{"formula": "(0001)-oriented wurtzite Al0.67Sc0.33N between shorted (110)-oriented molybdenum electrodes", "case": "8 cation planes thick, ordered alloy with zigzag chains of the rarer cation, bcc Mo strained to fit the film, abrupt single-domain model, with Hf in place of all the outermost cations at its top interface, at the top electrode", "xc": "LDA on r²SCAN+rVV10 geometries", "remark": "the same calculation in r2SCAN+rVV10 missed its lab check; includes any change in the interface's bonding", "change in the electron barrier on polarization switching (pointing away from the electrode minus toward it) [eV]": -0.01}
{"formula": "adsorbate-free W(110)", "case": "band of the skeletal bend at CH bonded to two C and Ru (the lower in wavenumber of 2 such; 2 modes per cell) at the reacting site after the step RuCp2 → Ru(C5H5)* + C5H5*, in-plane cell area of 1.1 nm²", "xc": "rev-vdW-DF2", "remark": "not checked against measurements; the product may have lower forms", "infrared intensity (per cell, field normal to the surface) [km/mol]": 0.0}
{"formula": "reaction Ru(dmpd)2* + H* → Ru(dmpd)* + Hdmpd* on Ru(10-11)", "case": "Hdmpd: 2,4-dimethyl-1,3-pentadiene, dmpd: 2,4-dimethylpentadienyl", "xc": "RPBE//rev-vdW-DF2", "remark": "the path may rise further; a lower path, on which other bonds change too, may exist; only an estimate, as no saddle converged", "activation barrier from the separately adsorbed reactants [eV]": 0.53}
{"formula": "O vacancy near the interface in ZrO2/SiO2/Si(001)", "case": "1.7 Å into the amorphous SiO2 from interface 3, the second interface of SiO2 with ZrO2, at a site bonded to 2 Si, Fermi level at the VBM of Si, against O2 molecules", "xc": "HISS", "remark": "one site in one model; not checked against measurements", "formation energy (charge +1) [eV]": 6.92, "formation energy (charge 0) [eV]": 6.23}
{"formula": "4H-CSi", "case": "substitutional magnesium impurity at the silicon site complexed with a substitutional magnesium impurity at the silicon site, kk configuration on Si sites, total magnetic moment 2 μ_B for q = -2 and 1 μ_B for q = -3", "xc": "DFT-HSE06", "remark": "the spin is unsure; the pair isn't bound at some charges", "mass-weighted displacement ΔQ between the charge states (-2/-3) [amu^½ Å]": 0.73, "largest displacement of an atom between the charge states (-2/-3) [Å]": 0.06}
{"formula": "NbSi2", "sg": "P6222", "case": "substitutional germanium impurity at the niobium site, rich limits from the elemental reference phases or the onset of spontaneous vacancy formation, neglecting secondary compound phases", "xc": "PBEsol on r²SCAN geometries", "remark": "not checked against measurements", "solution energy (Nb-rich, Ge from bulk Ge) [eV]": 4.69, "solution energy (Si-rich, Ge from bulk Ge) [eV]": 2.72}
{"formula": "cation–anion codoped Pca2₁ ZrO2 (Sc on 3.12% of cation sites, H on 1.56% of anion sites)", "case": "no applied stress, one quasirandom Zr31ScO63H supercell, single-domain homogeneous reversal by way of the T phase (P4_2/nmc)", "xc": "DFT-PBEsol", "remark": "not checked against measurements", "switching barrier [meV per formula unit]": 40.5, "energy of the reversed state relative to the start, with the dopants left in place [meV per formula unit]": 3.1, "spontaneous polarization (half the charge switched along c) [μC/cm²]": 53.1}
{"formula": "bare Ta(110) substrate", "case": "ordered monolayer of the phosphonic acid C6H2F5O3P (R-PO(OH)2 → RPO3H* + ½ H2, R = pentafluorophenyl), grafting density 3.26 molecules/nm², 2 per simulation cell", "xc": "r²SCAN+rVV10 on rev-vdW-DF2 geometries", "remark": "not checked against measurements", "reaction energy per molecule (from the uncoated surface and the gas, negative if favourable) [eV]": -4.04, "work function of the uncoated surface [eV]": 4.98}
{"formula": "Zn atom inserted into amorphous Ru72B28", "case": "inserted into the largest voids, then relaxed, average over sites", "xc": "RPBE on r²SCAN geometries", "remark": "not checked against measurements; a learned potential made the glass", "solution energy (against bulk Zn) [eV]": 0.86}
{"formula": "amorphous Ga-Zn oxide (Ga:Zn = 1:2)", "case": "O atom (bonded to 3 Zn at 1.85 to 1.89 Å), defect-free, quenched sample 7", "xc": "r²SCAN with semicore states", "remark": "such values missed their lab check; a learned potential made the glass", "quadrupole coupling C_Q of ¹⁷O [MHz]": 3.89}
{"formula": "clean AlN(11-20) surface", "case": "reaction Ga(C2H5)3(g) → Ga(C2H5)2* + C2H5* (dissociative adsorption; Ga(C2H5)2 goes to the N atom and C2H5 to the Al atom) at two bonded surface atoms (bare Al and bare N), in-plane supercell area of 1.07 nm²", "xc": "transition-state theory on HSE06-D3(BJ)//r²SCAN+rVV10", "remark": "r2SCAN+rVV10 missed its lab check on barriers; a lower path may exist", "log10 of the rate constant of crossing the barrier in s⁻¹ (from the adsorbed state, 1100 °C)": 11.2, "log10 of the rate constant of crossing the barrier in s⁻¹ (from the adsorbed state, 1350 °C)": 11.5, "log10 of the rate constant of crossing the barrier in s⁻¹ (from the adsorbed state, 1600 °C)": 11.7}
{"formula": "amorphous In-Ga-Zn oxide (In:Ga:Zn = 2:1:3)", "case": "Ga atom (bonded to 4 O; 2.69 Å from the defect) at interstitial H (charge -1; as a hydroxyl; nearest metals Zn at 2.3 Å, Zn at 2.4 Å, Ga at 2.7 Å, Zn at 2.9 Å and Ga at 3.0 Å)", "xc": "HSE06 on r²SCAN geometries", "remark": "such values missed their lab check; a learned potential made the glass; it may ionize in a larger cell; metals trap two of the electrons, and in HSE06 such forms are almost never as stable as charge +1", "quadrupole coupling C_Q of ⁷¹Ga [MHz]": 18.9}